Simulation summary

scalar-relativistic PBE0 gives the isolated neutral Ta–Pt diatomic system (state: lowest found, energy reference: free atoms) (remark: not checked against measurements; lacks spin-orbit coupling, which matters here) a pair interaction energy at an interatomic distance of 1.8 Å of 0.122 eV and a pair interaction energy at an interatomic distance of 2 Å of -3.700 eV.
scalar-relativistic CCSD(T) gives the isolated neutral Sb–Xe diatomic system (state: lowest found, energy reference: free atoms) (remark: not checked against measurements) a pair interaction energy at an interatomic distance of 2.4 Å of 3.033 eV, a pair interaction energy at an interatomic distance of 2.6 Å of 2.030 eV, a pair interaction energy at an interatomic distance of 2.8 Å of 1.483 eV, a pair interaction energy at an interatomic distance of 3 Å of 0.850 eV, a pair interaction energy at an interatomic distance of 3.25 Å of 0.408 eV and a pair interaction energy at an interatomic distance of 3.5 Å of 0.183 eV.
scalar-relativistic PBE0 gives the isolated neutral Ne–As diatomic system (state: lowest found, energy reference: free atoms) (remark: not checked against measurements) a pair interaction energy at an interatomic distance of 1 Å of 51.35 eV, a pair interaction energy at an interatomic distance of 1.1 Å of 31.92 eV, a pair interaction energy at an interatomic distance of 1.2 Å of 20.45 eV, a pair interaction energy at an interatomic distance of 1.3 Å of 13.54 eV, a pair interaction energy at an interatomic distance of 1.4 Å of 9.286 eV and a pair interaction energy at an interatomic distance of 1.5 Å of 6.616 eV.
scalar-relativistic LDA predicts that an isolated pair of neutral K and Rh atoms (lowest electronic state found, relative to the separate atoms) (remark: not checked against measurements) has a pair interaction energy at an interatomic distance of 2 Å of -1.924 eV and a pair interaction energy at an interatomic distance of 2.2 Å of -1.964 eV.
scalar-relativistic PBE0 gives the isolated neutral Sn–Bi diatomic system (state: lowest found, energy reference: free atoms) (remark: not checked against measurements) a pair interaction energy at an interatomic distance of 0.9 Å of 576.9 eV, a pair interaction energy at an interatomic distance of 1 Å of 366.2 eV and a pair interaction energy at an interatomic distance of 1.1 Å of 233.7 eV.
scalar-relativistic PBE0 gives the isolated neutral Mo–Lu diatomic system (state: lowest found, energy reference: free atoms) (remark: not checked against measurements) a pair interaction energy at an interatomic distance of 0.8 Å of 584.4 eV, a pair interaction energy at an interatomic distance of 0.9 Å of 347.4 eV, a pair interaction energy at an interatomic distance of 1 Å of 208.4 eV, a pair interaction energy at an interatomic distance of 1.1 Å of 126.8 eV, a pair interaction energy at an interatomic distance of 1.2 Å of 78.10 eV and a pair interaction energy at an interatomic distance of 1.3 Å of 48.29 eV.
scalar-relativistic LDA predicts that an isolated pair of neutral Be and Rb atoms (lowest electronic state found, relative to the separate atoms) (remark: not checked against measurements) has a pair interaction energy at an interatomic distance of 2.4 Å of 0.676 eV, a pair interaction energy at an interatomic distance of 2.6 Å of 0.235 eV, a pair interaction energy at an interatomic distance of 2.8 Å of -0.110 eV and a pair interaction energy at an interatomic distance of 3 Å of -0.301 eV.
scalar-relativistic Hartree-Fock predicts that the isolated neutral Mg–Sc diatomic system (state: lowest found, energy reference: free atoms) (remark: not checked against measurements) has a pair interaction energy at an interatomic distance of 1 Å of 74.27 eV, a pair interaction energy at an interatomic distance of 1.1 Å of 51.09 eV, a pair interaction energy at an interatomic distance of 1.2 Å of 35.02 eV, a pair interaction energy at an interatomic distance of 1.3 Å of 24.38 eV, a pair interaction energy at an interatomic distance of 1.4 Å of 17.34 eV and a pair interaction energy at an interatomic distance of 1.5 Å of 12.70 eV.
scalar-relativistic MP2 predicts that the isolated neutral Li–Te diatomic system (state: lowest found, energy reference: free atoms) (remark: not checked against measurements) has a pair interaction energy at an interatomic distance of 1.4 Å of 7.520 eV, a pair interaction energy at an interatomic distance of 1.5 Å of 4.697 eV, a pair interaction energy at an interatomic distance of 1.6 Å of 2.635 eV, a pair interaction energy at an interatomic distance of 1.8 Å of 0.085 eV and a pair interaction energy at an interatomic distance of 2 Å of -1.491 eV.
scalar-relativistic CCSD(T) predicts that an isolated pair of neutral He and Zn atoms (lowest electronic state found, relative to the separate atoms) (remark: not checked against measurements) has a pair interaction energy at an interatomic distance of 1.2 Å of 5.851 eV, a pair interaction energy at an interatomic distance of 1.3 Å of 4.206 eV, a pair interaction energy at an interatomic distance of 1.4 Å of 3.117 eV, a pair interaction energy at an interatomic distance of 1.5 Å of 2.364 eV, a pair interaction energy at an interatomic distance of 1.6 Å of 1.821 eV and a pair interaction energy at an interatomic distance of 1.8 Å of 1.104 eV.
scalar-relativistic CCSD(T) gives an isolated neutral Nb–Nb atom pair (state: lowest found, energy reference: free atoms) (remark: not checked against measurements) a pair interaction energy at an interatomic distance of 0.5 Å of 2469.5 eV, a pair interaction energy at an interatomic distance of 0.6 Å of 1374.2 eV, a pair interaction energy at an interatomic distance of 0.7 Å of 823.8 eV, a pair interaction energy at an interatomic distance of 0.8 Å of 504.6 eV, a pair interaction energy at an interatomic distance of 0.9 Å of 305.5 eV and a pair interaction energy at an interatomic distance of 1 Å of 183.1 eV.
scalar-relativistic MP2 predicts that the isolated neutral Be–Sn diatomic system (state: lowest found, energy reference: free atoms) (remark: not checked against measurements) has a pair interaction energy at an interatomic distance of 1.5 Å of 6.209 eV, a pair interaction energy at an interatomic distance of 1.6 Å of 3.774 eV, a pair interaction energy at an interatomic distance of 1.8 Å of 1.119 eV, a pair interaction energy at an interatomic distance of 2 Å of -0.167 eV and a pair interaction energy at an interatomic distance of 2.2 Å of -1.031 eV.
scalar-relativistic CCSD(T) predicts that an isolated pair of neutral Al and Ta atoms (lowest electronic state found, relative to the separate atoms) (remark: not checked against measurements) has a pair interaction energy at an interatomic distance of 0.25 Å of 8969.5 eV, a pair interaction energy at an interatomic distance of 0.3 Å of 5683.0 eV, a pair interaction energy at an interatomic distance of 0.35 Å of 3787.1 eV, a pair interaction energy at an interatomic distance of 0.4 Å of 2631.6 eV, a pair interaction energy at an interatomic distance of 0.6 Å of 741.6 eV and a pair interaction energy at an interatomic distance of 0.7 Å of 433.6 eV.
scalar-relativistic Hartree-Fock gives the isolated neutral S–Sr diatomic system (state: lowest found, energy reference: free atoms) (remark: not checked against measurements) a pair interaction energy at an interatomic distance of 1.8 Å of 5.410 eV, a pair interaction energy at an interatomic distance of 2 Å of 1.132 eV and a pair interaction energy at an interatomic distance of 2.2 Å of -0.839 eV.
scalar-relativistic r2SCAN gives an isolated pair of neutral Mo and I atoms (lowest electronic state found, relative to the separate atoms) (remark: not checked against measurements) a pair interaction energy at an interatomic distance of 2.4 Å of -2.471 eV.
scalar-relativistic CCSD(T) predicts that the isolated neutral Mn–Co diatomic system (state: lowest found, energy reference: free atoms) (remark: not checked against measurements; less sure, as one determinant describes the pair poorly) has a pair interaction energy at an interatomic distance of 1.4 Å of 8.106 eV, a pair interaction energy at an interatomic distance of 1.5 Å of 4.962 eV, a pair interaction energy at an interatomic distance of 1.6 Å of 3.224 eV and a pair interaction energy at an interatomic distance of 1.8 Å of 1.551 eV.
scalar-relativistic PBE0 gives an isolated pair of neutral Y and Nb atoms (lowest electronic state found, relative to the separate atoms) (remark: not checked against measurements) a pair interaction energy at an interatomic distance of 1.4 Å of 30.72 eV, a pair interaction energy at an interatomic distance of 1.5 Å of 18.20 eV, a pair interaction energy at an interatomic distance of 1.6 Å of 10.11 eV, a pair interaction energy at an interatomic distance of 1.8 Å of 1.966 eV, a pair interaction energy at an interatomic distance of 2 Å of -0.786 eV and a pair interaction energy at an interatomic distance of 2.2 Å of -1.679 eV.
scalar-relativistic MP2 gives the isolated neutral Br–Re diatomic system (state: lowest found, energy reference: free atoms) (remark: not checked against measurements) a pair interaction energy at an interatomic distance of 0.5 Å of 3098.0 eV, a pair interaction energy at an interatomic distance of 0.6 Å of 1617.3 eV, a pair interaction energy at an interatomic distance of 0.7 Å of 905.6 eV, a pair interaction energy at an interatomic distance of 0.8 Å of 541.0 eV, a pair interaction energy at an interatomic distance of 0.9 Å of 335.3 eV and a pair interaction energy at an interatomic distance of 1 Å of 211.8 eV.
scalar-relativistic PBE0 gives the isolated neutral P–Te diatomic system (state: lowest found, energy reference: free atoms) (remark: not checked against measurements) a pair interaction energy at an interatomic distance of 1.2 Å of 61.34 eV, a pair interaction energy at an interatomic distance of 1.3 Å of 40.93 eV, a pair interaction energy at an interatomic distance of 1.4 Å of 26.37 eV, a pair interaction energy at an interatomic distance of 1.5 Å of 16.06 eV, a pair interaction energy at an interatomic distance of 1.6 Å of 8.908 eV and a pair interaction energy at an interatomic distance of 1.8 Å of 0.886 eV.
scalar-relativistic MP2 gives the isolated neutral Rb–La diatomic system (state: lowest found, energy reference: free atoms) (remark: not checked against measurements) a pair interaction energy at an interatomic distance of 0.9 Å of 395.5 eV, a pair interaction energy at an interatomic distance of 1 Å of 268.1 eV, a pair interaction energy at an interatomic distance of 1.1 Å of 185.9 eV, a pair interaction energy at an interatomic distance of 1.2 Å of 130.0 eV, a pair interaction energy at an interatomic distance of 1.3 Å of 91.86 eV and a pair interaction energy at an interatomic distance of 1.4 Å of 65.45 eV.
scalar-relativistic CCSD(T) gives the isolated neutral C–K diatomic system (state: lowest found, energy reference: free atoms) (remark: not checked against measurements) a pair interaction energy at an interatomic distance of 0.8 Å of 73.85 eV, a pair interaction energy at an interatomic distance of 0.9 Å of 44.29 eV, a pair interaction energy at an interatomic distance of 1 Å of 27.15 eV, a pair interaction energy at an interatomic distance of 1.1 Å of 17.22 eV, a pair interaction energy at an interatomic distance of 1.2 Å of 11.38 eV and a pair interaction energy at an interatomic distance of 1.3 Å of 7.831 eV.
scalar-relativistic MP2 gives the isolated neutral Sc–Ta diatomic system (state: lowest found, energy reference: free atoms) (remark: not checked against measurements; lacks spin-orbit coupling, which matters here) a pair interaction energy at an interatomic distance of 1 Å of 130.8 eV, a pair interaction energy at an interatomic distance of 1.1 Å of 81.22 eV, a pair interaction energy at an interatomic distance of 1.2 Å of 50.64 eV, a pair interaction energy at an interatomic distance of 1.3 Å of 30.48 eV, a pair interaction energy at an interatomic distance of 1.8 Å of -0.155 eV and a pair interaction energy at an interatomic distance of 2.2 Å of -1.218 eV.
scalar-relativistic Hartree-Fock predicts that the isolated neutral Cl–Fe diatomic system (state: lowest found, energy reference: free atoms) (remark: not checked against measurements) has a pair interaction energy at an interatomic distance of 0.2 Å of 8450.1 eV, a pair interaction energy at an interatomic distance of 0.25 Å of 5317.0 eV, a pair interaction energy at an interatomic distance of 0.3 Å of 3479.5 eV, a pair interaction energy at an interatomic distance of 0.35 Å of 2358.0 eV, a pair interaction energy at an interatomic distance of 0.4 Å of 1638.9 eV and a pair interaction energy at an interatomic distance of 0.45 Å of 1173.5 eV.
scalar-relativistic ωB97M-V predicts that the isolated neutral N–Pd diatomic system (state: lowest found, energy reference: free atoms) (remark: not checked against measurements) has a pair interaction energy at an interatomic distance of 0.15 Å of 10555.8 eV, a pair interaction energy at an interatomic distance of 0.2 Å of 6187.4 eV, a pair interaction energy at an interatomic distance of 0.25 Å of 3870.1 eV, a pair interaction energy at an interatomic distance of 0.3 Å of 2524.9 eV, a pair interaction energy at an interatomic distance of 0.35 Å of 1718.2 eV and a pair interaction energy at an interatomic distance of 0.4 Å of 1216.7 eV.